Simulation summary

According to r2SCAN, monoclinic VFe2Te4 (space group #12) has a volume of 26 Å³ per atom. At the r²SCAN+U level, LaCrF6 (space group Fm-3m) shows a volume of 19 Å³ per atom. At the r²SCAN+rVV10 level, cubic WCu3Te4 (space group #215) shows a volume of 25 Å³ per atom. At the r2SCAN level, monoclinic Ga2ZnBa2 (space group #12) shows a volume of 29 Å³ per atom. According to r2SCAN, IrPt2Ga8 (space group C2/m) has a volume of 16 Å³ per atom. At the r2SCAN level, SrPdPtO6 (space group P312) shows a volume of 14 Å³ per atom. At the r2SCAN level, orthorhombic TaTiSi (space group #70) shows a volume of 16 Å³ per atom. According to r²SCAN+U+rVV10, triclinic VTlI4 (space group #2) has a volume of 37 Å³ per atom. At the r²SCAN+U level, orthorhombic VTiO4 (space group #20) shows a volume of 11 Å³ per atom. At the r2SCAN level, Bi2(SO4)3 (space group P21/c) shows a volume of 15 Å³ per atom. At the r²SCAN+rVV10 level, Rb3KW2S8 (space group P-3m1) shows a volume of 32 Å³ per atom. According to r2SCAN, Sr3Ag2Ga9 (space group Immm) has a volume of 21 Å³ per atom. At the r²SCAN+rVV10 level, tetragonal FeMnSe2 (space group #115) shows a volume of 22 Å³ per atom. According to r2SCAN, monoclinic RhSrF5 (space group #14) has a volume of 14 Å³ per atom. According to r2SCAN, orthorhombic Zn2IrZr (space group #59) has a volume of 16 Å³ per atom. According to r2SCAN, orthorhombic GaHo (space group #63) has a volume of 23 Å³ per atom.